First-principles data

Q: What does TASK give for a C dangling bond (backed by three C) near the interface of SiO2 on diamond(111) (0.9 Å into the diamond from interface 1) (remark: one site in one model; the same calculation in HSE06 failed its lab check on Si and SiC)?
A: The transition level above valence band of diamond (0/-1) is 2.41 eV.